Calculated properties

Crystal	Space group	System	Theory	Electronic density of states near the Fermi level (within about 0.4 eV) [states/eV per atom]
HfTaN	Pm	Pm order with 50% unlike pairs	r2SCAN	0.314
orthorhombic Al6Cu5Ag	Pmmm, orthorhombic	-	PBE	0.274
rhombohedral Ti8C5	R-3m, rhombohedral	-3.6% biaxial strain in the (0001) plane	r2SCAN	0.475
tetragonal Al3Co	P42/mnm, tetragonal	on the lattice of CoGa3	WC	0.350